{"compound": "missing O atom with F added, near the boundary of amorphous SiO₂ on amorphous InGaZnO₄", "system": "d_int = 1.2 Å (in a-InGaZnO₄, from interface #2)", "method": "DFT (r2SCAN)", "remark": "one site in one model; shallow levels aren't counted", "stable charge across the gap of amorphous InGaZnO4 [e]": 1}